Simulation summary

## Co2FeSi (Fm-3m), (110) slab, d_slab = 7.8 Å
PBEsol results
surface energy: 2.2 J/m2

## AlF4K (I-4m2), (100) slab, d_slab = 14.6 Å
SevenNet-0 (machine-learned potential) results
surface energy: 0.2 J/m2

## N2WZr (P-6m2), (11-20) slab, d_slab = 7.3 Å
PBE results
remark: doubtful: it includes the strain energy of another functional's geometry
surface energy: 0.9 J/m2

## AlAs2Ga (Cm), (010) slab, d_slab = 9.9 Å
LDA results
surface energy: 0.8 J/m2